Calculated properties

Calculations on an P atom on the Si site of a Si dangling bond backed by three N, near the interface of Si3N4 on the polar faces of Al0.25Ga0.75N (depth 5.1 Å in a-Si3N4 from interface 2 with the N face (000-1) of Al0.25Ga0.75N) with HISS (remark: one site in one model; the same calculation in HSE06 missed its lab check) yield a (0/-1) charge transition level above the VBM of Al0.25Ga0.75N of 3.94 eV and a (-1/-2) charge transition level above the VBM of Al0.25Ga0.75N of 4.42 eV.
Calculations on an N vacancy with added Cl near the interface of Al2O3 on Al0.25Ga0.75N(0001) (1.5 Å into the Al0.25Ga0.75N from interface 1, the Ga face, (0001), of Al0.25Ga0.75N against Al2O3) with HSE (remark: one site in one model; this method missed its lab check) yield a (+2/0) charge transition level above the VBM of Al0.25Ga0.75N of 3.39 eV.